At the MACE-MPA-0+D3(BJ) (machine-learned potential) level, Li$_{4}$Nb$_{4}$O$_{7}$S (Cm, monoclinic) shows an E$_{f}$ of -2.28 eV per atom.